{"formula": "GaP (gallium monophosphide)", "case": "mercury-on-gallium substitution, net spin moment: 1 μB for charge 0, 0 μB for charge -1", "xc": "DD-r2SCAN", "remark": "depends on the cell's size; such barriers missed their lab check, and real ones can be far lower", "Marcus barrier for valence-band hole capture by the -1 charge state [eV]": 0.14}
{"formula": "hexagonal lanthanum(III) oxide", "case": "chromium-on-lanthanum substitution, net spin moment: 5 μB for charge -2, 4 μB for charge -3", "xc": "hybrid DFT (HSE06)", "remark": "one charge is never the lowest (negative U); the spin is unsure; it has rearranged away from the named sites; from an extrapolated curve; such barriers missed their lab check, and real ones can be far lower", "Marcus barrier for electron capture in charge state -2 [eV]": 0.05}
{"formula": "low quartz (silicon(IV) oxide)", "case": "sulfur–zirconium complex (S_O–Zr_Si), μ_tot(q = +3) = 1 μB, μ_tot(q = +2) = 0 μB, q = +2 in a metastable atomic configuration", "xc": "DFT (r2SCAN)", "remark": "it has rearranged away from the named sites; an unsure charge correction; one vibration describes it poorly; from an extrapolated curve; such barriers missed their lab check, and real ones can be far lower", "Marcus barrier for valence-band hole capture by the +2 charge state [eV]": 0.27}
{"formula": "cubic diamond (carbon)", "case": "substitutional cobalt impurity, net spin moment: 1 μB for charge 0, 2 μB for charge -1", "xc": "DFT (r2SCAN)", "remark": "the carrier changes its orbital on the way; such barriers missed their lab check, and real ones can be far lower", "Marcus barrier for electron capture in charge state 0 [eV]": 1.77}
{"formula": "monoclinic gallia", "case": "sulfur–hydrogen complex (S_O–H_i), O site with Ga coordination number 3 and average bond distance 1.91 Å, supercell moment 0 μB for charge +3, 1 μB for charge +2", "xc": "DD-r2SCAN", "remark": "a lower electronic state was found; one charge is never the lowest (negative U); the pair isn't bound at some charges; one vibration describes it poorly; the host also self-traps holes; from an extrapolated curve; such barriers missed their lab check, and real ones can be far lower", "Marcus barrier for valence-band hole capture by the +2 charge state [eV]": 0.03}
{"formula": "wurtzite GaN", "sg": "P63mc", "case": "B on Ga's site next to Be on Ga's site, net spin 1 μB at charge 0 and 0 μB at charge -1", "xc": "DFT (r2SCAN)", "remark": "the pair isn't bound at some charges; from an extrapolated curve; such barriers missed their lab check, and real ones can be far lower", "Marcus barrier for electron capture in charge state 0 [eV]": 0.33, "classical barrier to hole trapping by the defect in charge state -1, from configuration-coordinate curves [eV]": 0.07, "Marcus barrier for valence-band hole capture by the -1 charge state [eV]": 0.06}
{"formula": "GaAs (gallium monoarsenide)", "case": "fluorine-on-arsenic substitution, net spin moment: 0 μB for charge +2, 1 μB for charge +1", "xc": "hybrid DFT (HSE06)", "remark": "one charge is never the lowest (negative U); such barriers missed their lab check, and real ones can be far lower", "Marcus barrier for valence-band hole capture by the +1 charge state [eV]": 0.06}
{"formula": "ZnO (zinc monoxide)", "case": "arsenic-on-oxygen substitution, μ_tot(q = +2) = 1 μB, μ_tot(q = +1) = 2 μB, q = +2 in a metastable atomic configuration", "xc": "DD-r2SCAN", "remark": "one charge is never the lowest (negative U); a lower electronic state was found; such barriers missed their lab check, and real ones can be far lower", "Marcus barrier for electron capture in charge state +2 [eV]": 1.51, "classical barrier to hole trapping by the defect in charge state +1, from configuration-coordinate curves [eV]": 0.01, "Marcus barrier for valence-band hole capture by the +1 charge state [eV]": 0.00}